Calculated properties

indium impurity occupying the titanium site at a head-to-tail 90° domain wall parallel to (101) in the tetragonal phase of PbTiO3, charge -1, defect at (0.5, 0.5, 0.5) of the non-polar parent's cell, one defect per 89 Å² of wall by r2SCAN+rVV10 -> shortest indium bond at the most stable domain-wall position 2.08 Å, q_Bader(In) at the most stable domain-wall site 2.00 e, shortest bond length of In in the energetically favored domain 2.06 Å, q_Bader(In) in the preferred domain 1.98 e